DFT results

Compound, Symmetry, Case, Theory, Remark, Result
V-Nb compound VNb, Fd3̄m, with the lattice vectors of TaNb, r2SCAN, doubtful, lowest zone-centre optic mode frequency (negative when imaginary) 141.3 cm-1
CaRb₂Cl₂I₂, I4/mmm, -, PBEsol, -, hole conductivity effective mass (directional harmonic mean) 1.187 m_e; Voigt–Reuss–Hill shear modulus 7.95 GPa; polycrystalline Young's modulus (Hill) 20.58 GPa; elastic constant C11 42.08 GPa; elastic constant C12 9.97 GPa
La-Zn-Al compound LaZn₃Al, I4mm, -, HSE06, -, bulk modulus B0 70 GPa
ScLuAs₂O₈, I4̄m2, shear strain of +1.5% between the [001] and [100] directions, LDA, -, total energy per atom referenced to zero strain 0.650 meV per atom; shear stress 1.172 GPa